{"compound": "hydroxylated α-quartz SiO₂(0001) surface with a geminal silanol density of 9.7 OH/nm²", "system": "etch step (*O)2SiF2 + HF(g) + H2O(g) → (*O)SiF3 + *OH + H2O(g) (HF breaking the Si-O back bond, with H2O as the proton's relay), 1.44 nm² cell", "method": "r2SCAN+rVV10", "remark": "this method missed its lab check on barriers; a higher saddle may lie on the way; a lower path may exist; the saddle covers only a later part of the step; the saddle covers only part of the step", "reverse activation barrier relative to the adsorbed products [eV]": 0.53}
{"compound": "Ge(111):Cl with one Cl per top Ge", "system": "etch step (*Ge)2GeCl2 + HCl(g) → (*Ge)GeCl3 + *GeH (HCl breaking the Ge-Ge back bond; once the site has reacted with 1 HCl), 1.25 nm² cell", "method": "r2SCAN+rVV10", "remark": "this method missed its lab check on barriers; a barrierless path may exist; a higher saddle may lie on the way; includes the strain of a crowded layer; other bonds change too; the product isn't quite the equation's; the saddle covers only a later part of the step; the saddle covers only part of the step", "transition-state energy relative to the final state, ETS − EFS [eV]": 1.17}